When the P-doped Σ11(332)[11̄0] symmetric tilt grain boundary in bcc Mo (interstitially segregated, 1.07 solute atoms per square nanometre) is calculated with PBEsol + Landauer transport (remark: the same calculation in r2SCAN missed its lab check on pure metals' clean boundaries; may not be converged), the solute contribution to the specific grain boundary resistance is 0.011 fΩ m², the AR is 0.896 fΩ m², the mean electron reflectance is 52.8 % and the areal Landauer conductance is 0.5891 ×10¹⁵ S/m².
When F at the Σ3 (111)[1-10] symmetric tilt grain boundary (coherent twin) in fcc Cu (substituting for Cu, 3.01 solute atoms per nm²) is calculated with LAK + Landauer transport (remark: the same calculation in r2SCAN missed its lab check on pure metals' clean boundaries; the solute hardly binds there; the solute's site lies off the boundary plane; may not be converged), the solute contribution to the specific grain boundary resistance is 0.332 fΩ m², the AR is 0.357 fΩ m², the mean electron reflectance is 28.5 % and the areal Landauer conductance is 0.7971 ×10¹⁵ S/m².
We ran r2SCAN + Landauer transport on Cu at the (11-22)[1-100] symmetric tilt grain boundary in hcp Ru (substituting for Ru, 1.06 solute atoms per nm²) (remark: this method missed its lab check on pure metals' clean boundaries; may not be converged) and found that its solute contribution to the specific grain boundary resistance is 0.060 fΩ m², its AR is 0.452 fΩ m², its mean electron reflectance is 43.2 % and its areal Landauer conductance is 0.9555 ×10¹⁵ S/m².